Calculated properties

Q: What does MACE-MPA-0 (machine-learned potential) give for Ta3TiZn2Si2 in Fmm2?
A: The E$_{f}$ is -0.2 eV/atom.

Q: What does PBE give for a neutral lithium-site vacancy in trigonal Li$_{2}$HfF$_{6}$ (lithium hexafluorohafnate) in P$\bar{3}$1m, no. 162 (27-atom cell, from the pure elements)?
A: The E$_{form}$ is 7.3 eV.

Task: estimate the optB88-vdW result for tin substituting for indium in rhombohedral InGaAsSb in R3m, no. 160 (1 in 7) (remark: doubtful: it includes the strain energy of another functional's geometry).
Answer: substitution energy E$_{sub}$ 0.3 eV

Q: What does PBE+D3(BJ) give for a 2D sheet of trigonal MoSeTe in P$\bar{3}$m1, no. 164 (1 layer)?
A: The E$_{f}$ is -0.3 eV/atom.

Q: What does HSE06@PBE give for alpha-cadmium sulphate(100) surface (13.2 Å film)?
A: The theoretical direct gap E$_{g}$,dir is 4.915 eV.

Q: What does LDA give for Sb substituting for Sn (site 2 of 2) in Sn4Bi2Se7 in C2/m (25% Sb) (remark: doubtful)?
A: The density of states within about 0.4 eV of the Fermi energy is 0.258 states/eV per atom.

Task: estimate the LDA result for orthorhombic InGa$_{2}$AlP$_{4}$ in Amm2, no. 38.
Answer: average volume per atom 21 Å³ per atom

Task: estimate the PBEsol result for orthorhombic LiCu$_{2}$F$_{5}$ in Cmcm, no. 63.
Answer: average volume per atom 12 Å³ per atom

Task: estimate the PBEsol result for monoclinic Ge$_{3}$Sn$_{2}$SiN$_{8}$ in Pm, no. 6.
Answer: average electron effective mass 0.23 m₀

Q: What does HSE06@PBE give for trigonal Ba$_{3}$SrTaNbO$_{9}$ in P3m1, no. 156?
A: The theoretical E$_{g}$ is 5.0 eV.

Task: estimate the PBEsol result for rhombohedral OsPt$_{4}$(10$\bar{1}$1) surface in R$\bar{3}$m, no. 166 (9.5 Å film).
Answer: ⟨d$_{NN}$⟩ 2.630 angstrom, extent of the slab's atomic coordinates along the surface normal 9.261 angstrom and minimum interatomic distance 2.583 angstrom

In the lab, the (111) surface of Cu (Fm-3m) shows a work function of 4.85 eV ((111) face).
Task: estimate the PBE result for the (111) surface of Cu in Fm-3m (10.3 Å film).
Answer: WF 4.4 eV

Q: What does r²SCAN give for niobium substituting for titanium in TiN (titanium mononitride) (3.7% Nb)?
A: The unit cell dimension a is 4.247 angstrom, the average of the 6 shortest interatomic distances from the doping site is 2.168 angstrom and the atomic volume change ΔΩ/Ω$_{0}$ is 0.481 %.

Q: What does PBEsol give for the (11-20) surface of Co2AlSi2 in P-3m1 (3.9 Å film)?
A: The density of states within about 0.2 eV of the Fermi energy is 0.657 states/eV per atom.

Q: What does MACE-MPA-0 (machine-learned potential) give for iron substituting for gallium (site 2 of 2) in tetragonal Ga$_{3}$AlAs$_{4}$ in P$\bar{4}$2m, no. 111 (under -1.2% of biaxial strain in the (001) plane, 1 in 12)?
A: The substitution energy E$_{sub}$ is 1.5 eV.

Q: What does PBE give for rhombohedral HfTi$_{4}$N$_{5}$ in R$\bar{3}$m, no. 166?
A: The density of states within about 0.4 eV of the Fermi energy is 0.404 states/eV per atom.

Task: estimate the optB86b-vdW result for orthorhombic RuMnO$_{4}$ in Cmmm, no. 65 (remark: doubtful).
Answer: density of states within about 0.2 eV of the Fermi energy 0.536 states/eV per atom, spin polarization near the Fermi level 22.39 % and maximum atom-resolved spin moment 2.537 Bohr magnetons

Task: estimate the revPBE result for B31 nickel monosilicide(001) surface (13.8 Å film).
Answer: density of states within about 0.2 eV of the Fermi energy 0.399 states/eV per atom

Q: What does PBE+D3(BJ) give for a sheet of Sn2GeTe3Se3 (remark: doubtful: it includes the strain energy of another functional's geometry)?
A: The mixing enthalpy ΔH$_{mix}$ with respect to Sn$_{2}$GeSe$_{6}$ and Sn$_{2}$GeTe$_{6}$ in the same 2D structure is 27.46 meV per atom.

Q: What does LDA give for orthorhombic GeSi$_{7}$(010) surface in Cmm2, no. 35 (4.7 Å film, hydrogen-capped) (remark: doubtful: it includes the strain energy of another functional's geometry)?
A: The E$_{surf}$ with the bulk solid and H$_{2}$ molecules as reference states is 0.234 J m⁻².

Q: What does MACE-MPA-0 (machine-learned potential) give for the (010) surface of Sc2AlInN4 in Cm (4.7 Å film)?
A: The surface energy is 1.9 J m⁻².

As measured, KF (Fm-3m) has an ionisation energy of 10.44 eV (photoelectric threshold).
Q: What does LDA give for a (001)-oriented surface of carobbiite (potassium fluoride) (5.3 Å film)?
A: The ionisation energy is 6.4 eV.

Q: What does PBE+D3(BJ) give for a 2D sheet of monoclinic PtSSe in P2$_{1}$/m, no. 11 (2 layers)?
A: The ⟨d$_{NN}$⟩ is 2.434 angstrom, the geometric thickness (center to center of the outermost atoms) is 7.550 angstrom and the mean layer spacing is 4.915 angstrom.

Task: estimate the r²SCAN result for orthorhombic CoCu$_{2}$S$_{4}$ in Imma, no. 74.
Answer: density of states within about 0.4 eV of the Fermi energy 0.607 states/eV per atom and mixing enthalpy with respect to Fd$\bar{3}$m Co$_{3}$S$_{4}$ and Fd$\bar{3}$m Cu$_{3}$S$_{4}$ -85.97 meV per atom